orthorhombic ordered Ba<sub>0.5</sub>Sr<sub>0.5</sub>CaSi (Pmn2<sub>1</sub>) / HLE17 / reciprocal of the direction-averaged inverse hole effective mass: 0.570 mₑ
trigonal CaZnO<sub>2</sub> (P3<sub>1</sub>21) / r²SCAN / reciprocal of the direction-averaged inverse hole effective mass: 3.558 mₑ
BaLu2Se4 (Fd-3m) / r²SCAN / reciprocal of the direction-averaged inverse hole effective mass: 0.831 mₑ
orthorhombic NaPSSe<sub>2</sub> (Immm) / PBEsol (remark: doubtful) / reciprocal of the direction-averaged inverse hole effective mass: 0.628 mₑ